First-principles data

Task: estimate the r2SCAN meta-GGA result for Hf₃CuH₄ in P4/mmm.
Answer: highest Γ-point phonon frequency without LO–TO splitting 1353 cm⁻¹, wavenumber of the softest optical phonon 81 cm⁻¹ and frequency of H vibrating in phase with its periodic images 1203 cm⁻¹

Q: What does r2SCAN meta-GGA give for Hf6Be22B in Fm-3m?
A: The highest Γ-point phonon frequency without LO–TO splitting is 646 cm⁻¹, the wavenumber of the softest optical phonon is 116 cm⁻¹ and the root-mean-square vibrational frequency is 447 cm⁻¹.